Sn2CrLiSe6 [C2/m] by r²SCAN+rVV10 => electron density-of-states effective mass 1.24 mₑ, m*e along the lightest axis 0.46 mₑ, electron effective mass in the heaviest direction 2.59 mₑ, splitting between the lowest and next conduction bands at the conduction band minimum 0.29 eV, density of states effective mass of holes mdh 1.45 mₑ, hole effective mass in the lightest direction 0.39 mₑ
Hg3AsSe4I [P63mc] by r²SCAN+rVV10 => electron density-of-states effective mass 0.41 mₑ, m*e along the lightest axis 0.19 mₑ, electron effective mass in the heaviest direction 0.61 mₑ, splitting between the lowest and next conduction bands at the conduction band minimum 0.69 eV, density of states effective mass of holes mdh 5.65 mₑ, hole effective mass in the lightest direction 0.70 mₑ
barium iron niobate [P4/mmm] by DFT-r2SCAN => electron density-of-states effective mass 1.37 mₑ, m*e along the lightest axis 0.32 mₑ, splitting between the lowest and next conduction bands at the conduction band minimum 1.02 eV, density of states effective mass of holes mdh 2.85 mₑ, hole effective mass in the lightest direction 0.47 mₑ, energy separation to the next band at the valence band maximum 1.00 eV
Bi2TlRbS4 [P2/m] by DFT-r2SCAN => electron density-of-states effective mass 0.26 mₑ, m*e along the lightest axis 0.19 mₑ, electron effective mass in the heaviest direction 0.55 mₑ, splitting between the lowest and next conduction bands at the conduction band minimum 0.61 eV, density of states effective mass of holes mdh 0.34 mₑ, hole effective mass in the lightest direction 0.33 mₑ
manganese phosphorus trisulfide [C2/m] by r²SCAN+rVV10 => electron density-of-states effective mass 2.59 mₑ, m*e along the lightest axis 0.81 mₑ, electron effective mass in the heaviest direction 7.92 mₑ, splitting between the lowest and next conduction bands at the conduction band minimum 0.75 eV, density of states effective mass of holes mdh 4.48 mₑ, hole effective mass in the lightest direction 1.43 mₑ
Ag2BaSe2 [P-3m1] by r²SCAN+rVV10 => electron density-of-states effective mass 0.16 mₑ, m*e along the lightest axis 0.15 mₑ, electron effective mass in the heaviest direction 0.19 mₑ, splitting between the lowest and next conduction bands at the conduction band minimum 1.52 eV, density of states effective mass of holes mdh 1.20 mₑ, hole effective mass in the lightest direction 0.53 mₑ
KTlSe2H2 [I4/m] by DFT-r2SCAN => electron density-of-states effective mass 0.27 mₑ, m*e along the lightest axis 0.27 mₑ, electron effective mass in the heaviest direction 0.29 mₑ, splitting between the lowest and next conduction bands at the conduction band minimum 0.71 eV, density of states effective mass of holes mdh 0.87 mₑ, hole effective mass in the lightest direction 0.72 mₑ
MoTeSe [P63mc] by DFT-r2SCAN => electron density-of-states effective mass 1.90 mₑ, m*e along the lightest axis 0.55 mₑ, electron effective mass in the heaviest direction 0.59 mₑ, splitting between the lowest and next conduction bands at the conduction band minimum 0.68 eV, density of states effective mass of holes mdh 1.17 mₑ, hole effective mass in the lightest direction 0.94 mₑ
Cd2S2O4 [I-42d] by DFT-r2SCAN => electron density-of-states effective mass 0.39 mₑ, m*e along the lightest axis 0.34 mₑ, electron effective mass in the heaviest direction 0.43 mₑ, splitting between the lowest and next conduction bands at the conduction band minimum 2.91 eV, density of states effective mass of holes mdh 13.69 mₑ, hole effective mass in the lightest direction 3.83 mₑ
bismuth triiodide [Pnma] by r²SCAN+D4 => electron density-of-states effective mass 1.77 mₑ, smallest vertical gap to the next band up among states near the conduction band edge 0.00 eV, m*e along the lightest axis 0.25 mₑ, electron effective mass in the heaviest direction 4.18 mₑ, splitting between the lowest and next conduction bands at the conduction band minimum 0.12 eV, density of states effective mass of holes mdh 3.87 mₑ
HgZn2S3 [Imm2] by r²SCAN+rVV10 => electron density-of-states effective mass 0.15 mₑ, m*e along the lightest axis 0.15 mₑ, electron effective mass in the heaviest direction 0.17 mₑ, splitting between the lowest and next conduction bands at the conduction band minimum 2.77 eV, density of states effective mass of holes mdh 1.03 mₑ, hole effective mass in the lightest direction 0.31 mₑ
Mg2SrN2 [P-3m1] by r²SCAN+rVV10 => electron density-of-states effective mass 1.04 mₑ, m*e along the lightest axis 0.40 mₑ, electron effective mass in the heaviest direction 0.83 mₑ, splitting between the lowest and next conduction bands at the conduction band minimum 2.21 eV, density of states effective mass of holes mdh 3.33 mₑ, hole effective mass in the lightest direction 1.27 mₑ
MgAc2GeO6 [Fm-3m] by DFT-r2SCAN => electron density-of-states effective mass 0.74 mₑ, m*e along the lightest axis 0.47 mₑ, electron effective mass in the heaviest direction 0.47 mₑ, splitting between the lowest and next conduction bands at the conduction band minimum 0.00 eV, density of states effective mass of holes mdh 12.53 mₑ, hole effective mass in the lightest direction 1.89 mₑ
In2BeTe4 [I-42m] by r²SCAN+rVV10 => electron density-of-states effective mass 0.27 mₑ, m*e along the lightest axis 0.19 mₑ, electron effective mass in the heaviest direction 0.33 mₑ, splitting between the lowest and next conduction bands at the conduction band minimum 1.41 eV, density of states effective mass of holes mdh 0.99 mₑ, hole effective mass in the lightest direction 0.51 mₑ
silver bismuth sulfide [R-3m] by r²SCAN+rVV10 => electron density-of-states effective mass 0.44 mₑ, m*e along the lightest axis 0.19 mₑ, electron effective mass in the heaviest direction 2.63 mₑ, splitting between the lowest and next conduction bands at the conduction band minimum 1.97 eV, density of states effective mass of holes mdh 1.67 mₑ, hole effective mass in the lightest direction 0.30 mₑ
PbLiSeBr [P4/nmm] by DFT-r2SCAN => electron density-of-states effective mass 1.46 mₑ, m*e along the lightest axis 0.16 mₑ, electron effective mass in the heaviest direction 14.4 mₑ, splitting between the lowest and next conduction bands at the conduction band minimum 0.25 eV, density of states effective mass of holes mdh 1.57 mₑ, hole effective mass in the lightest direction 0.15 mₑ
Hg2AsCl [Pmma] by r²SCAN+D4 => electron density-of-states effective mass 0.14 mₑ, smallest vertical gap to the next band up among states near the conduction band edge 1.01 eV, m*e along the lightest axis 0.06 mₑ, electron effective mass in the heaviest direction 0.27 mₑ, splitting between the lowest and next conduction bands at the conduction band minimum 1.14 eV, density of states effective mass of holes mdh 1.94 mₑ
tungsten(VI) dichloride dioxide [Fmm2] by r²SCAN+rVV10 => electron density-of-states effective mass 3.98 mₑ, m*e along the lightest axis 0.88 mₑ, electron effective mass in the heaviest direction 5.92 mₑ, splitting between the lowest and next conduction bands at the conduction band minimum 0.03 eV, density of states effective mass of holes mdh 5.93 mₑ, hole effective mass in the lightest direction 1.10 mₑ
cubic silver(I) oxide by DFT-r2SCAN => electron density-of-states effective mass 0.52 mₑ, m*e along the lightest axis 0.53 mₑ, electron effective mass in the heaviest direction 0.53 mₑ, splitting between the lowest and next conduction bands at the conduction band minimum 2.23 eV, density of states effective mass of holes mdh 2.57 mₑ, hole effective mass in the lightest direction 1.13 mₑ [lab value: electron mass 0.7 m_e]
PdSCl2 [P-1] by r²SCAN+rVV10 => electron density-of-states effective mass 6.13 mₑ, m*e along the lightest axis 0.62 mₑ, electron effective mass in the heaviest direction 15.82 mₑ, splitting between the lowest and next conduction bands at the conduction band minimum 0.22 eV, density of states effective mass of holes mdh 10.01 mₑ, hole effective mass in the lightest direction 1.47 mₑ
Ga3AsP2 [P3m1] by DFT-r2SCAN => electron density-of-states effective mass 0.849 mₑ, m*e along the lightest axis 0.23 mₑ, electron effective mass in the heaviest direction 0.44 mₑ, splitting between the lowest and next conduction bands at the conduction band minimum 0.64 eV, density of states effective mass of holes mdh 0.936 mₑ, hole effective mass in the lightest direction 0.309 mₑ
Cd2SbI [P41212] by r²SCAN+rVV10 => electron density-of-states effective mass 0.13 mₑ, m*e along the lightest axis 0.11 mₑ, electron effective mass in the heaviest direction 0.15 mₑ, splitting between the lowest and next conduction bands at the conduction band minimum 1.11 eV, density of states effective mass of holes mdh 1.41 mₑ, hole effective mass in the lightest direction 0.31 mₑ
beta-copper mercury iodide by r²SCAN+rVV10 => electron density-of-states effective mass 0.25 mₑ, m*e along the lightest axis 0.24 mₑ, electron effective mass in the heaviest direction 0.40 mₑ, splitting between the lowest and next conduction bands at the conduction band minimum 2.10 eV, density of states effective mass of holes mdh 2.60 mₑ, hole effective mass in the lightest direction 0.99 mₑ
barium monoferrite (BaFe2S4) [I4/m] by r²SCAN+rVV10 => electron density-of-states effective mass 7.57 mₑ, m*e along the lightest axis 2.66 mₑ, electron effective mass in the heaviest direction 3.20 mₑ, splitting between the lowest and next conduction bands at the conduction band minimum 0.22 eV, density of states effective mass of holes mdh 6.90 mₑ, hole effective mass in the lightest direction 0.78 mₑ
GaBaSbO [Pmc21] by DFT-r2SCAN => electron density-of-states effective mass 1.18 mₑ, m*e along the lightest axis 0.18 mₑ, electron effective mass in the heaviest direction 1.13 mₑ, splitting between the lowest and next conduction bands at the conduction band minimum 0.01 eV, density of states effective mass of holes mdh 0.87 mₑ, hole effective mass in the lightest direction 0.10 mₑ
As2PTe3I3 [P31m] by DFT-r2SCAN => electron density-of-states effective mass 1.96 mₑ, m*e along the lightest axis 0.40 mₑ, electron effective mass in the heaviest direction 0.65 mₑ, splitting between the lowest and next conduction bands at the conduction band minimum 0.66 eV, density of states effective mass of holes mdh 2.69 mₑ, hole effective mass in the lightest direction 0.49 mₑ
ThBa2PoO6 [R-3] by DFT-r2SCAN => electron density-of-states effective mass 2.49 mₑ, m*e along the lightest axis 0.76 mₑ, electron effective mass in the heaviest direction 1.28 mₑ, splitting between the lowest and next conduction bands at the conduction band minimum 0.33 eV, density of states effective mass of holes mdh 1.31 mₑ, hole effective mass in the lightest direction 0.63 mₑ
BeNaAs [P63/mmc] by r²SCAN+rVV10 => electron density-of-states effective mass 2.232 mₑ, m*e along the lightest axis 0.551 mₑ, electron effective mass in the heaviest direction 0.555 mₑ, splitting between the lowest and next conduction bands at the conduction band minimum 0.95 eV, density of states effective mass of holes mdh 1.397 mₑ, hole effective mass in the lightest direction 0.347 mₑ
CdNaP [Pnma] by DFT-r2SCAN => electron density-of-states effective mass 0.08 mₑ, m*e along the lightest axis 0.08 mₑ, electron effective mass in the heaviest direction 0.10 mₑ, splitting between the lowest and next conduction bands at the conduction band minimum 0.47 eV, density of states effective mass of holes mdh 1.19 mₑ, hole effective mass in the lightest direction 0.45 mₑ
CuTeSeCl [P21/c] by r²SCAN+rVV10 => electron density-of-states effective mass 1.51 mₑ, m*e along the lightest axis 0.73 mₑ, electron effective mass in the heaviest direction 5.22 mₑ, splitting between the lowest and next conduction bands at the conduction band minimum 0.51 eV, density of states effective mass of holes mdh 3.84 mₑ, hole effective mass in the lightest direction 1.65 mₑ
AlPb4Sb3O13 [R3m] by DFT-r2SCAN => electron density-of-states effective mass 0.29 mₑ, m*e along the lightest axis 0.28 mₑ, electron effective mass in the heaviest direction 0.30 mₑ, splitting between the lowest and next conduction bands at the conduction band minimum 1.42 eV, density of states effective mass of holes mdh 10.04 mₑ, hole effective mass in the lightest direction 1.91 mₑ
ZnNaP [P4/nmm] by DFT-r2SCAN => electron density-of-states effective mass 0.50 mₑ, m*e along the lightest axis 0.19 mₑ, electron effective mass in the heaviest direction 4.49 mₑ, splitting between the lowest and next conduction bands at the conduction band minimum 0.48 eV, density of states effective mass of holes mdh 2.06 mₑ, hole effective mass in the lightest direction 0.32 mₑ